First-principles data

## neutral He atom interacting with a neutral Re atom in vacuum, lowest electronic state found, relative to the separate atoms
scalar-relativistic PBE0 results
remark: not checked against measurements; lacks spin-orbit coupling, which matters here
V(r = 0.6 Å): 143.0 eV
V(r = 0.7 Å): 84.37 eV
V(r = 0.8 Å): 51.59 eV
V(r = 0.9 Å): 32.22 eV
V(r = 1 Å): 20.41 eV
V(r = 1.1 Å): 12.98 eV